Crystal, Symmetry, Case, Theory, Remark, Formation energy [eV]
Al₃Ga₂In₃As₈, "Cm, No. 8", "neutral indium-site vacancy (site 2 of 3), 48-atom cell, μi = μi(pure element)", DFT-HSE06, doubtful: it includes the strain energy of another functional's geometry, 4.1